- B1 CsCl, (110) surface, 14.6 Å film: PW91 (remark: doubtful: it includes the strain energy of another functional's geometry) surface energy 0.18 J/m²